Computed values

We ran PBEsol on Fe13Ga3 (Amm2, no. 38) and found that its total magnetic moment per atom is 1.75 μB/atom. When a sheet of InSbS3 (C2/m) (1 layer) is calculated with r2SCAN+D3(BJ), the theoretical min. direct gap is 1.839 eV. When the (10-10) surface of In3P2As (P63mc) (3.6 Å film) is calculated with HSE06, the surface energy γ is 0.43 J/m2. When a 2D sheet of Mn2SnS6 (C2/m, no. 12) (1L) is calculated with LDA, the ionization energy is 6.24 eV. When a 2D sheet of InAlS2Se (Cmc21, no. 36) (2-layer) is calculated with r2SCAN+D3(BJ), the theoretical energy gap is 2.33 eV. When B3 aluminum arsenide is calculated with HSE06, the theoretical largest energy gap near the Fermi level is 2.122 eV and the theoretical HOMO-LUMO gap is 2.122 eV. In experiments on it, the band gap is 2.16 eV (298 K). We ran PBEsol on a (10-10)-oriented film of MgCu3Zn2 (t ≈ 11 Å, outermost Cu atoms replaced with Ag) and found that its average nearest-neighbor distance is 2.511 Å, its separation of the outermost nuclei along the surface normal is 9.922 Å and its nearest-neighbour distance from a substitution site to the rest of the slab is 2.565 Å. When Ba2SrS3 (P-3m1, no. 164) is calculated with HLE17, the me* is 0.53 m0.